Simulation summary

compound	symmetry	theory	electronic density of states near the Fermi level (within about 0.2 eV) [states/eV per atom]
AlTa₂V₃	P4/mmm, #123	TM	1.013
Ti2CoNiSi2	R3m	LDA	0.693